First-principles data

Within DFT-r2SCAN, an O atom (bonded to 2 In and 2 Zn at 1.97 to 2.22 Å) in a-InGaZnO4 (cooling rate 3 K/ps) (defect-free quenched configuration #1) (remark: such values missed their lab check; a learned potential made the glass) is found to have an electric quadrupole coupling constant C_Q of the O-17 nucleus of 3.90 MHz and an asymmetry ηQ of the quadrupole coupling tensor of 0.40.